DFT results

Formula & Functional & Remark & Valence band offset of the film with respect to the substrate [eV] & Conduction band offset of the film with respect to the substrate [eV] \\
\hline
cubic La₂Hf₂O₇(110) deposited on cubic YNiSb(110) & r²SCAN+rVV10 with HSE06 band edges & - & -3.92 & 1.58 \\
trigonal Se(101̄0) deposited on tetragonal CuGaS₂(101) & r²SCAN+rVV10 with HSE06 band edges & - & 0.194 & -0.414 \\
Pnma BaI2(001) on R-3c Al2O3(01-12), fit 2 & r²SCAN+rVV10 with HSE06 band edges & - & 1.96 & -2.34 \\
HfO₂(110) [Pca2₁] deposited on tetragonal CuGaS₂(110) & r²SCAN+rVV10 with HSE06 band edges & - & -2.61 & 1.25 \\
orthorhombic Ca₂Si(001) deposited on cubic MgSe(100) & r²SCAN+rVV10 with HSE06 band edges & - & 1.97 & 0.112 \\
orthorhombic Ag₂SeO₄(011) deposited on cubic Ag₃PO₄(110) & r²SCAN+rVV10 with HSE06 band edges & - & -0.182 & 0.0837 \\
cubic LiCl(100) deposited on cubic Cu₂O(110) & r²SCAN+rVV10 with HSE06 band edges & - & -3.03 & 2.91 \\
cubic Mg₂Ge(110) deposited on cubic MgSe₂(110), fit 2 & r²SCAN+rVV10 with HSE06 band edges & - & 1.50 & -0.748 \\
SiC(110) [F4̄3m] deposited on cubic BaS(100) & r²SCAN+rVV10 with HSE06 band edges & - & 0.959 & 0.118 \\
monoclinic Cu₂SiS₃(010) deposited on cubic Cs₂TeCl₆(110) & r²SCAN+rVV10 with HSE06 band edges & - & 2.15 & 1.46 \\
C2/m BaBiO3(10-1) on Pna21 BiInO3(010) & r²SCAN+rVV10 with HSE06 band edges & - & 0.381 & -2.87 \\
cubic ZnS(110) deposited on monoclinic Zn₂V₂O₇(021) & r²SCAN+rVV10 with HSE06 band edges & - & 1.83 & 1.78 \\
rhombohedral GeTe(112̄0) deposited on trigonal InSiTe₃(0001) & r²SCAN+rVV10 with HSE06 band edges & - & 0.635 & 0.467 \\
tetragonal MgTa₂O₆(101) deposited on rhombohedral InGaZnO₄(112̄0) & r²SCAN+rVV10 with HSE06 band edges & - & -0.351 & 1.11 \\
cubic SnF₃(111) deposited on cubic K₂PtCl₆(111) & r²SCAN+rVV10 with HSE06 band edges & - & 0.498 & 1.54 \\
tetragonal BaTiO₃(110) deposited on cubic Mg₂Si(110), fit 3 & r²SCAN+rVV10 with HSE06 band edges & - & -3.22 & -0.473 \\
hexagonal AgAlO₂(112̄0) deposited on hexagonal GaN(101̄0) & r²SCAN+rVV10 with HSE06 band edges & - & -0.157 & -0.480 \\
orthorhombic Gd₃GaO₆(110) deposited on hexagonal Ca₅P₃O₁₂F(112̄0) & r²SCAN+rVV10 with HSE06 band edges & 4f levels left out & 1.08 & -1.14 \\
tetragonal In₂S₃(001) deposited on cubic SrTiO₃(100) & r²SCAN+rVV10 with HSE06 band edges & - & 0.851 & -0.553 \\
tetragonal SnO(001) deposited on cubic CuBr(110) & r²SCAN+rVV10 with HSE06 band edges & - & 0.556 & -1.39 \\
orthorhombic LiC(112) deposited on hexagonal MoSe₂(0001), fit 2 & r²SCAN+rVV10 with HSE06 band edges & - & -1.58 & 1.66 \\
monoclinic HgCdO₂(100) deposited on cubic TbNiSb(110) & r²SCAN+rVV10 with HSE06 band edges & 4f levels left out & -1.76 & -0.354 \\
cubic GaP(110) deposited on cubic La₂Zr₂O₇(110) & r²SCAN+rVV10 with HSE06 band edges & - & 2.72 & -0.618 \\
4H SiC(0001)A deposited on orthorhombic InS(101) & r²SCAN+rVV10 with HSE06 band edges & - & 0.329 & 1.58 \\